Within DFT (PBEsol), Pd2HfGa (P63/mmc) is found to have a B$_{0}$ of 171 GPa.
orthorhombic RuTeSe (Pbca, no. 61) was studied in DD-r²SCANH with spin-orbit coupling, where its calculated bandgap energy equals 1.15 eV.
Within an optimally tuned hybrid (PBE-based), trigonal BaMg$_{2}$Sb$_{2}$ (P$\bar{3}$m1, no. 164) is found to have a tuned short-range Fock exchange fraction α of 31.2 % and a quadratic spread of the Wannier function used to tune the functional of 4.25 Å².
The (0001) surface of Ca2IrSi3 (P6/mmm) was studied in DFT (r2SCAN), where its surface energy γ equals 1.24 J/m².
Within r²SCAN+rVV10, orthorhombic Ca$_{3}$GeO$_{4}$(O$_{2}$) (Pnma, no. 62) is found to have a calculated bandgap energy of 3.80 eV.
BaPbAlSbO6 (F-43m) was studied in DFT (r2SCAN), where its net spin moment equals 0.00 μB/atom.
Within r²SCAN+rVV10, 1T-SnSe$_{2}$ (P$\bar{3}$m1, no. 164) is found to have a ρ$_{calc}$ of 5.82 g cm⁻³, an energy relative to competing phases of -67 meV/atom and a cohesion energy of 3.40 eV atom⁻¹. As measured, it has a density of 6.01 g/cm³ (trigonal) and a cohesive energy of 3.03 eV per atom (heats of formation).
triclinic Cu$_{12}$Ga$_{5}$Al$_{7}$S$_{24}$ (P1, no. 1) was studied in DFT (r2SCAN), where its ΔH$_{f}$ equals -0.86 eV atom⁻¹.
Within r²SCAN+rVV10, KTi12Sn2Bi4Sb8 (P6/mmm) is found to have a B$_{0}$ of 56 GPa.
orthorhombic Y$_{3}$ScO$_{6}$ (Ibca, no. 73) was studied in DFT (r2SCAN), where its net spin moment equals 0.00 μB/atom.
CrSi2-type NbGe$_{2}$ (elements: metals) was studied in DFT (r2SCAN), where its minimum anti-site pair energy equals 4.05 eV.
Within DFT (PBEsol), MgPt3Sn5 (Imm2) is found to have a ρ$_{calc}$ of 10.23 g cm⁻³, an energy relative to competing phases of -25 meV/atom and a D(E$_{F}$) of 0.32 per eV per atom.
Within DFT (r2SCAN), a (111)-oriented surface of tetragonal Ti$_{2}$Fe$_{4}$AlSb (P4/mmm, no. 123) (no spin) is found to have a surface energy γ of 2.83 J/m².
Within DFT (r2SCAN), a (102)-oriented surface of tetragonal V$_{5}$W$_{3}$Re$_{10}$Al$_{2}$ (I4/mmm, no. 139) is found to have a work function Φ of 4.62 eV.
Within DFT (r2SCAN), pyrochlore Lu$_{2}$Ge$_{2}$O$_{7}$ is found to have a ρ$_{calc}$ of 8.53 g cm⁻³, an energy relative to competing phases of -41 meV/atom and a cohesion energy of 6.14 eV atom⁻¹.
monoclinic NaAg$_{2}$Mg$_{2}$Ga$_{3}$S$_{8}$ (P2, no. 3) was studied in hybrid DFT (HSE06), where its volume per atom equals 22.5 Å3/atom.
The (110) surface of NaCu4Cd2Ga5 (P4/mbm) was studied in DFT (r2SCAN), where its surface energy γ equals 0.73 J/m².
A neutral Bi vacancy in NaBiS2 (Fd-3m) (Bi-rich) was studied in r²SCAN+rVV10, where its formation energy E$_{f}$ equals 3.95 eV.
tetragonal Y$_{3}$SiN$_{4}$F (I4/mcm, no. 140) was studied in DFT (r2SCAN), where its shear modulus of elasticity equals 116 GPa and its Young's modulus of elasticity equals 285 GPa.
Within DFT (r2SCAN), trigonal Lu$_{2}$O$_{2}$Se (P$\bar{3}$m1, no. 164) is found to have a B$_{0}$ of 128 GPa.
tetragonal HfSiTe (I4/mmm, no. 139) was studied in r²SCAN+D4 (remark: with spin-orbit coupling), where its energy relative to competing phases equals 71 meV/atom.
Within DFT (r2SCAN), monoclinic Sc$_{7}$Ga(AsO$_{4}$)$_{8}$ (C2/m, no. 12) is found to have a ΔH$_{f}$ of -2.33 eV atom⁻¹.
Within DFT (r2SCAN), rhombohedral Na$_{8}$WO$_{6}$ (R$\bar{3}$, no. 148) is found to have a ρ$_{calc}$ of 3.20 g cm⁻³, a cohesion energy of 3.94 eV atom⁻¹ and a D(E$_{F}$) of 0.07 per eV per atom.
Within r²SCAN+rVV10, orthorhombic RbThAgPo$_{3}$ (Cmcm, no. 63) is found to have a ΔH$_{f}$ of -0.94 eV atom⁻¹.